First-principles data

When Ca4CdAs in P4/mmm is calculated with optB88-vdW, the N(E) within ~0.2 eV of EF is 0.477 states/eV per atom.

We ran LDA on hexagonal Ni₃InSn₂ in P6/mmm and found that its N(E) within ~0.2 eV of EF is 0.374 states/eV per atom.

When tetragonal BePbGe₂P₄ in I4̄ is calculated with HSE06, the N(E) within ~0.2 eV of EF is 0.394 states/eV per atom.

When orthorhombic YPb₂ in Cmcm (biaxial ε∥ = -1.5%, (100) plane) is calculated with LDA, the N(E) within ~0.2 eV of EF is 0.523 states/eV per atom.

We ran LDA on BaNi2Ga2 in I4/mmm and found that its N(E) within ~0.2 eV of EF is 0.639 states/eV per atom.

When orthorhombic PbGe₃Si in Imm2 is calculated with LDA, the N(E) within ~0.2 eV of EF is 0.110 states/eV per atom.

We ran AM05 on tetragonal V₂AuCu in P4mm and found that its N(E) within ~0.2 eV of EF is 1.220 states/eV per atom and its average band velocity magnitude at EF is 2.312 10⁵ m/s.

When tetragonal NbRuCo₂ in P4/mmm (+3% [001]/[110] shear strain) is calculated with HSE06, the N(E) within ~0.2 eV of EF is 0.545 states/eV per atom, the average band velocity magnitude at EF is 5.095 10⁵ m/s, the E_strain is 6.387 meV per atom and the shear stress is 5.562 GPa.